Calculated properties

- amorphous SiO₂ slab bearing 4.1 OH per square nanometer of surface, band of the O-H stretch of weakly hydrogen-bonded OH bonded to Hf and Si (one mode per cell) at the reacting site after the step O-H* + O-Hf(OH)3* → (O)2Hf(OH)2* + H2O (earlier: HfCl4 binds at O-H and loses Cl as HCl, then H2O replaces the grafted group's Cl with OH, releasing HCl (three times)), lateral cell size 1.5 nm²: rev-vdW-DF2 (remark: one small patch, and a learned potential made the glass; the product may have lower forms) average length of the stretching bonds 0.979 Å